DFT results

formula, space group, system, method, remark, result
löllingite (iron diarsenide), -, C_As, r2SCAN with HSE06 band edges, further charges may be stable, no. of unpaired e⁻ (charge +2) 3; no. of unpaired e⁻ (charge -1) 0.00
lanthanum selenite, Pnma, "V_O, on the 8d position, fractional coordinates 0.07, 0.04, 0.85", r2SCAN with HSE06 band edges, further charges may be stable, no. of unpaired e⁻ (charge +2) 0.00; no. of unpaired e⁻ (charge +1) 1; no. of unpaired e⁻ (charge 0) 0.00
defect chalcopyrite zinc aluminum selenide, -, V_Zn, r2SCAN with HSE06 band edges, -, no. of unpaired e⁻ (charge -1) 1; no. of unpaired e⁻ (charge -2) 0.00
magnesium chromate, Cmcm, Al_Mg, r2SCAN with HSE06 band edges, further charges may be stable, no. of unpaired e⁻ (charge +1) 0.00; no. of unpaired e⁻ (charge 0) 1
Cu10Te4S13, Cm, "Nb on Te's site, site 2a at 0.7 0 0.47", r2SCAN with HSE06 band edges, further charges may be stable, no. of unpaired e⁻ (charge +1) 0.00; no. of unpaired e⁻ (charge 0) 1
CsSnSe3, P-1, "Cl on Se's site, site 2i at 0.34 0.21 0.95", r2SCAN+rVV10 with HSE06 band edges, -, no. of unpaired e⁻ (charge +1) 0.00; no. of unpaired e⁻ (charge 0) 1; no. of unpaired e⁻ (charge -1) 0.00
Ba3Al3As5 (barium aluminum arsenide), R-3c, "C_As, Wyck. 36f, x/a = 0.06, y/b = 0.2, z/c = 0.31", r2SCAN+rVV10 with HSE06 band edges, further charges may be stable, no. of unpaired e⁻ (charge 0) 1; no. of unpaired e⁻ (charge -1) 0.00
C12H18Al2Cl6S2, C2/c, "V_H, Wyck. 8f, x/a = 0.05, y/b = 0.51, z/c = 0.22", r2SCAN+rVV10 with HSE06 band edges, -, no. of unpaired e⁻ (charge +1) 0.00; no. of unpaired e⁻ (charge 0) 1; no. of unpaired e⁻ (charge -1) 0.00